Computed values

C4O2Se4 in P21/c was studied in SCAN (remark: doubtful), where its direction-averaged hole mass mh (harmonic mean) equals 3.668 m_0. Within r²SCAN, FeSi-type RuSi ((111) in-plane biaxial strain of +0.75%) is found to have an average volume per atom of 13.2 Å³/atom. LaLuAl2O6 in P4/mmm, No. 123 was studied in r²SCAN, where its average electron effective mass equals 0.51 m_0. Mn3In2Si in Cmmm, No. 65 was studied in r²SCAN, where its electronic density of states near the Fermi level (within about 0.2 eV) equals 0.377 states/eV per atom, its spin polarization around the Fermi energy equals -35.18 %, its Poisson's ratio (Voigt–Reuss–Hill average) equals 0.292, its polycrystalline longitudinal sound velocity equals 4.275 km/s, its transverse sound velocity vt of the polycrystalline aggregate equals 2.318 km/s and its Debye temperature from elastic constants equals 305.7 K. Within rVV10, C12H16Cl2AuN4O2 in P-1, No. 2 is found to have an average volume per atom of 10.0 Å³/atom. Within GGA-PBEsol, RbIBr2 in R-3m is found to have an average volume per atom of 53.1 Å³/atom. Ir3Pd5 in Cmmm, No. 65 was studied in GGA-PBEsol, where its electronic density of states near the Fermi level (within about 0.2 eV) equals 1.290 states/eV per atom and its structural energy difference relative to the P4/mmm form equals -1.00 meV per atom. Within rMS-RPBEl, HfPdRuGa in F-43m, No. 216 is found to have an average volume per atom of 15.6 Å³/atom. Within HSE06, Rb2K2ZnP2 in R-3m, No. 166 is found to have an average volume per atom of 36.8 Å³/atom. Within MACE-MPA-0 (machine-learned potential), Zr8NiRuGa2 in P422 is found to have an average volume per atom of 20.0 Å³/atom. Within WC, Co3Cu3Al2 in Amm2, No. 38 is found to have an electronic density of states near the Fermi level (within about 0.2 eV) of 0.912 states/eV per atom, a spin polarization around the Fermi energy of -49.21 % and a maximum local spin moment of 0.868 μ_B. VCr2AlB4 in Pmmm, No. 47 was studied in GGA-PBEsol, where its electronic density of states near the Fermi level (within about 0.2 eV) equals 0.371 states/eV per atom, its Hill shear modulus equals 209.9 GPa, its E_VRH equals 495.9 GPa, its Poisson's ratio (Voigt–Reuss–Hill average) equals 0.182, its polycrystalline longitudinal sound velocity equals 9.987 km/s and its transverse sound velocity vt of the polycrystalline aggregate equals 6.229 km/s. Within GGA-PBEsol, CsKI2O6 in Pm, No. 6 ((001) biaxial strain, ε∥ = +1.5%, ε⊥ = 0) is found to have a direction-averaged hole mass mh (harmonic mean) of 0.731 m_0, a strain energy of 1.150 meV per atom and a mean in-plane stress σ∥ (positive = tensile) of 0.915 GPa. wurtzite ZnTe in P63mc (-3% biaxial strain in the (11-20) plane) was studied in GGA-PBEsol, where its direction-averaged hole mass mh (harmonic mean) equals 0.259 m_0, its strain energy equals 15.61 meV per atom and its mean in-plane stress σ∥ (positive = tensile) equals -2.805 GPa. In the lab, unstrained ZnTe (zincblende, F-43m) shows a hole mass of 0.68 m_e (300 K). In2Al2Ga2Te5Se in Cm, No. 8 (ε_[010] = +1.5%, uniaxial) was studied in MACE-MPA-0+D3(BJ) (machine-learned potential), where its average volume per atom equals 31.2 Å³/atom. Na2SrSe2 in P-3m1, No. 164 ((11-20) in-plane biaxial strain of +2%) was studied in GGA-PBEsol, where its computed minimum vertical band gap equals 2.183 eV.